## ordered In0.5Ga0.5Se (space group R3m)
PBE+D3(BJ) results
reciprocal of the direction-averaged inverse hole effective mass: 0.119 m_e
G_Hill: 16.94 GPa
Hill-averaged Young's modulus: 42.53 GPa
elastic stiffness coefficient c11: 75.71 GPa
elastic stiffness coefficient c12: 21.60 GPa

## ordered Hf0.5Zr0.5O2 (space group I41/a), (001)-plane biaxial strain: +3%
DFT (PBE) results
remark: doubtful
reciprocal of the direction-averaged inverse hole effective mass: 1.421 m_e

## tantalum niobium sulfide TaNbS5 (space group Cm)
DFT-LDA results
reciprocal of the direction-averaged inverse hole effective mass: 0.980 m_e

## scandium lead niobium oxide ScPb2NbO6 (space group Amm2)
vdW-DF results
remark: doubtful
reciprocal of the direction-averaged inverse hole effective mass: 0.706 m_e

## GeSi5C5Sn (space group R3), (0001)-plane biaxial strain: -2%
DFT (PBE) results
reciprocal of the direction-averaged inverse hole effective mass: 0.591 m_e
energy relative to the unstrained structure: 14.80 meV/atom
direction-averaged in-plane stress σip (positive for tension): -9.483 GPa

## CdZn3STe3 (space group Pmm2)
r2SCAN+rVV10 results
remark: doubtful
reciprocal of the direction-averaged inverse hole effective mass: 0.482 m_e

## MgGeO2 (space group Cmc21)
rev-vdW-DF2 results
reciprocal of the direction-averaged inverse hole effective mass: 0.975 m_e

## Al2NP (space group P-4m2), in the unit cell of Ga2NP
DFT (PBE) results
reciprocal of the direction-averaged inverse hole effective mass: 0.488 m_e
G_Hill: 63.44 GPa
Hill-averaged Young's modulus: 155.9 GPa
elastic stiffness coefficient c11: 196.8 GPa
elastic stiffness coefficient c12: 36.95 GPa

## CaTaSbO6 (space group F-43m)
DFT (PBE) results
remark: doubtful
reciprocal of the direction-averaged inverse hole effective mass: 1.543 m_e

## scheelite-type NaO4I, +3% biaxial strain parallel to (001), zero out-of-plane strain
optB88-vdW results
remark: doubtful
reciprocal of the direction-averaged inverse hole effective mass: 4.319 m_e

## lead cadmium selenide PbCdSe2 (space group Cm)
r2SCAN+rVV10 results
remark: doubtful: the gap is so narrow that the bands may be inverted
reciprocal of the direction-averaged inverse hole effective mass: 0.195 m_e

## lead bismuth niobium oxide Pb2BiNbO6 (space group Pmm2), under 4 GPa
DFT (PBEsol) results
remark: doubtful
reciprocal of the direction-averaged inverse hole effective mass: 1.370 m_e

## Li8GeO6 (space group R-3), +1.6% biaxial strain parallel to (0001), zero out-of-plane strain
DFT (PBEsol) results
remark: doubtful
reciprocal of the direction-averaged inverse hole effective mass: 1.380 m_e

## hexagonal La2O3 (space group P-3m1)
WC results
remark: doubtful
reciprocal of the direction-averaged inverse hole effective mass: 1.568 m_e

## aluminum gallium nitride Al2GaN3 (space group Cm)
DFT (PBEsol) results
reciprocal of the direction-averaged inverse hole effective mass: 0.657 m_e

## indium gallium oxide InGaO3 (space group R32)
DFT (PBE) results
remark: doubtful
reciprocal of the direction-averaged inverse hole effective mass: 2.168 m_e